monoclinic HfO$_{2}$, vanadium at the Hf position, charge -2, spin 3/2, about C1 symmetry, nucleus: V with 6 O at 2.04 to 2.29 Å, part of the defect and with the most spin by PBEsol on HSE06 geometries (remark: not checked against measurements) → quadrupole coupling eQVzz/h of ⁵¹V 0.78 MHz